Formula	Symmetry	Theory	Elastic constant (C11) [GPa]	Elastic constant (C12) [GPa]	Elastic constant (C13) [GPa]	Elastic constant (C22) [GPa]	Elastic constant (C23) [GPa]	Elastic constant (C33) [GPa]
intermetallic Y<sub>8</sub>Zn<sub>2</sub>Ga	No. 12	DFT-r2SCAN	82.2	30.2	40.7	85.5	38.6	72.2